Crystal  Symmetry  Method  Magnitude of the valence-band spin splitting [meV]  Valence-band spin-splitting coefficient α [eV Å]  Conduction-band spin splitting Δ$_{c}$ [meV]  Conduction-band spin-splitting constant α [eV Å]
NpAlCaO$_{6}$  P$\bar{3}$1c  r2SCAN + spin-orbit coupling  0.00  0.00  0.00  0.00
ZnPbTl$_{2}$F$_{6}$  R$\bar{3}$  r2SCAN + spin-orbit coupling  0.00  0.00  0.00  0.00